{"compound": "In3BN4", "space_group": "P-43m", "method": "DFT-PBEsol", "transverse speed of sound in a polycrystal [km/s]": 3.405, "elastic Debye temperature [K]": 489.1}
{"compound": "beta-cristobalite silica", "space_group": "I-42d", "system": "at 8 GPa", "method": "DFT-r2SCAN", "remark": "doubtful", "lattice constant c [Å]": 7.377, "experiment": "SiO2 (β-cristobalite, I-42d) at ambient pressure: a = 5.07, c = 7.17 Å"}
{"compound": "intermetallic NiPtCu2", "space_group": "I4/mmm", "method": "DFT-PBEsol", "lowest optical phonon at the zone centre (negative if imaginary) [cm⁻¹]": 144.9, "resistivity from phonons at 300 K (in the basal plane) [μΩ cm]": 6.519, "resistivity from phonons at 300 K (along c) [μΩ cm]": 7.572, "electron-phonon coupling constant λ": 0.223, "electrons' mean free path at 300 K [nm]": 12.79}
{"compound": "zinc-blende aluminum phosphide", "space_group": "F-43m", "method": "DFT-PBEsol", "bulk modulus [GPa]": 87, "experiment": "bulk modulus 95 GPa"}